Simulation summary

HfVAg (space group P4/nmm, No. 129) was studied in PET-OMAD-S (machine-learned potential), where its shear modulus (Hill average) equals 33.68 GPa, its Young's modulus (Hill average) equals 93.19 GPa, its elastic constant C11 equals 180.4 GPa, its elastic constant C12 equals 102.8 GPa, its elastic constant C13 equals 119.1 GPa and its elastic constant C33 equals 155.4 GPa.